We ran DFT-HSE06 on Mo9In2Ag2S11 in C2/c and found that its formation enthalpy is -0.65 eV/atom.

When CoFe5B2 in Pmn2_1 is calculated with DFT-r2SCAN, the formation enthalpy is -0.13 eV/atom.

When Be2PH in Cmcm is calculated with r2SCAN+rVV10, the formation enthalpy is -0.20 eV/atom.

We ran DFT-HSE06 on Hf3Ga4Te8 in R-3m and found that its formation enthalpy is -0.55 eV/atom.

When Cu2H in P-3m1 is calculated with r2SCAN+rVV10, the formation enthalpy is 0.10 eV/atom.

When PdMg in P4/mmm is calculated with DFT-r2SCAN, the formation enthalpy is -0.73 eV/atom.

When NbSiB in Cmcm is calculated with DFT-r2SCAN, the formation enthalpy is -0.61 eV/atom.

We ran DFT-PBEsol on Ta2O3F3 in I2_13 and found that its formation enthalpy is -3.01 eV/atom.

When SrLaTa2O3N3 in Pmc21 is calculated with DFT-HSE06, the formation enthalpy is -2.30 eV/atom.

We ran r2SCAN+rVV10 on PrNaS2 in P4/mmm and found that its formation enthalpy is -1.99 eV/atom.

We ran DFT-r2SCAN on Cu4SiAsSe4 in I-4 and found that its formation enthalpy is -0.20 eV/atom.

When ZnBeS2 in R3m is calculated with DFT-r2SCAN, the formation enthalpy is -1.05 eV/atom.

When Ni6CoMn in Fm-3m is calculated with DFT-r2SCAN, the formation enthalpy is -0.10 eV/atom.

We ran r2SCAN+rVV10 on Cs2SnCl4 in Fmm2 and found that its formation enthalpy is -1.87 eV/atom.

When TiPt6Sn in I4/mmm is calculated with DFT-r2SCAN, the formation enthalpy is -0.64 eV/atom.

When InZn2NS2 in Cmc2_1 is calculated with r2SCAN+rVV10, the formation enthalpy is -0.67 eV/atom.

We ran DFT-r2SCAN on Ti4Mg8O7N5 in C2/m and found that its formation enthalpy is -2.46 eV/atom.

We ran r2SCAN+rVV10 on TiHfAg4Se6 in P3 and found that its formation enthalpy is -0.69 eV/atom.

When Ta3BC2 in Cmcm is calculated with DFT-r2SCAN, the formation enthalpy is -0.75 eV/atom.

When NbCuO3 in R3c is calculated with DFT-r2SCAN, the formation enthalpy is -2.10 eV/atom.

We ran DFT-r2SCAN on Cu4CaAs2 in R-3m and found that its formation enthalpy is -0.41 eV/atom.

When Mn4AlSi3 in R3 is calculated with DFT-r2SCAN, the formation enthalpy is -0.30 eV/atom.

When TiZr2N4 in P2_1/c is calculated with DFT-r2SCAN, the formation enthalpy is -1.73 eV/atom.

When AlH2SBr3 in Pmn2_1 is calculated with r2SCAN+rVV10, the formation enthalpy is -0.82 eV/atom.